## Ti_i (intralayer) in free-standing monolayer 2H-WS2
r2SCAN+rVV10 results
remark: the same atoms are lower as another defect; such values missed their lab check
(-/2-) level relative to the valence band maximum: 2.52 eV
(-/2-) level's depth below the conduction band minimum: -0.55 eV
(-1/-2) transition level referenced to vacuum: -3.43 eV

## interstitial Al in amorphous HfSiO4, mean over cells' lowest sites
r2SCAN+rVV10 on r2SCAN geometries results
remark: not checked against measurements; a learned potential made the glass; a charge between them is left out, as it didn't stay on the guest
(3+/+) level relative to the valence band maximum: 3.28 eV